{"formula": "electron-impact ion-pair formation from gas-phase TaCl(OH) giving Ta(OH)⁺ and Cl⁻", "xc": "B2GP-PLYP-D3(BJ)//ωB97X-D3(BJ)", "remark": "not checked against measurements; a ground state's spin is unsure", "thermochemical threshold energy at 0 K [eV]": 8.52}
{"formula": "gas-phase dissociative ionization e⁻ + TiH(NHMe)3 → TiH(NHMe)2⁺ + NHMe + 2 e⁻", "xc": "r2SCAN-D4//ωB97X-D3(BJ)", "remark": "not checked against measurements", "thermochemical threshold energy at 0 K [eV]": 9.92}
{"formula": "gas-phase dissociative electron attachment e⁻ + Zr(MeCp)2Me(OMe) → Zr(MeCp)2Me + OCH3⁻", "xc": "B2GP-PLYP-D3(BJ)//ωB97X-D3(BJ)", "remark": "not checked against measurements", "thermochemical threshold energy at 0 K [eV]": 2.96}
{"formula": "gas-phase dissociative electron attachment e⁻ + Ta(NtBu)Br2 → TaBr2 + NtBu⁻", "xc": "r2SCAN-D4//ωB97X-D3(BJ)", "remark": "not checked against measurements; a ground state's spin is unsure", "thermochemical threshold energy at 0 K [eV]": 5.83}
{"formula": "gas-phase dissociative electron attachment e⁻ + FeCpEt(CO) → FeEt(CO)⁻ + Cp", "xc": "r2SCAN-D4//ωB97X-D3(BJ)", "remark": "not checked against measurements; the double hybrid and the other functionals disagree; a ground state's spin is unsure", "thermochemical threshold energy at 0 K [eV]": 2.58}
{"formula": "gas-phase dissociative ionization e⁻ + SiH(OMe) → SiH⁺ + OCH3 + 2 e⁻", "xc": "r2SCAN-D4//ωB97X-D3(BJ)", "remark": "not checked against measurements", "thermochemical threshold energy at 0 K [eV]": 12.60}
{"formula": "gas-phase dissociative electron attachment e⁻ + InMe3(PH3) → InMe3⁻ + PH3", "xc": "B2GP-PLYP-D3(BJ)//ωB97X-D3(BJ)", "remark": "not checked against measurements", "thermochemical threshold energy at 0 K [eV]": 0.16}
{"formula": "F⁻ + CF₃CHCH channel in DEA to gaseous CF₃CH=CHF", "case": "parent molecule: (E)-1,3,3,3-tetrafluoropropene", "xc": "CCSD(T)//ωB97X-D3(BJ)", "remark": "not checked against measurements", "thermochemical threshold energy at 0 K [eV]": 1.95}
{"formula": "(CH₃)₂CHNHCH(CH₂)CH₃⁻ + H dissociation channel of electron attachment to an isolated HNiPr₂ molecule", "case": "parent molecule: diisopropylamine", "xc": "B2GP-PLYP-D3(BJ)//ωB97X-D3(BJ)", "remark": "not checked against measurements", "thermochemical threshold energy at 0 K [eV]": 3.95}
{"formula": "gas-phase ion-pair formation e⁻ + Ru(CO)(CNMe) → Ru(CNMe)⁻ + CO⁺ + e⁻", "case": "CNMe: methyl isocyanide", "xc": "PBE0-D3(BJ)//ωB97X-D3(BJ)", "remark": "not checked against measurements; a ground state's spin is unsure", "thermochemical threshold energy at 0 K [eV]": 15.24}
{"formula": "RuO₂⁺ + F + 2e⁻ channel in electron ionization of gaseous RuO₂F", "xc": "B2GP-PLYP-D3(BJ)//ωB97X-D3(BJ)", "remark": "not checked against measurements", "thermochemical threshold energy at 0 K [eV]": 14.25}
{"formula": "the gas-phase ion-pair formation e⁻ + TaF5(SMe2) → TaF5⁻ + Me2S⁺ + e⁻", "xc": "PBE0-D3(BJ)//ωB97X-D3(BJ)", "remark": "not checked against measurements", "thermochemical threshold energy at 0 K [eV]": 8.30}
{"formula": "gas-phase dissociative electron attachment e⁻ + TaCl2(OEt) → TaCl(OEt)⁻ + Cl", "xc": "r2SCAN-D4//ωB97X-D3(BJ)", "remark": "not checked against measurements; a ground state's spin is unsure", "thermochemical threshold energy at 0 K [eV]": 4.21}
{"formula": "ReF⁺ + F + 2e⁻ channel in electron ionization of gaseous ReF₂", "xc": "ωB97M-V//ωB97X-D3(BJ)", "remark": "not checked against measurements", "thermochemical threshold energy at 0 K [eV]": 13.55}
{"formula": "gas-phase ion-pair formation e⁻ + SiH3Me → SiH2Me⁺ + H⁻ + e⁻", "xc": "CCSD(T)//ωB97X-D3(BJ)", "remark": "not checked against measurements", "thermochemical threshold energy at 0 K [eV]": 10.57}
{"formula": "gas-phase dissociative ionization e⁻ + MgH(OiPr) → Mg(OiPr) + H⁺ + 2 e⁻", "xc": "B2GP-PLYP-D3(BJ)//ωB97X-D3(BJ)", "remark": "not checked against measurements", "thermochemical threshold energy at 0 K [eV]": 16.42}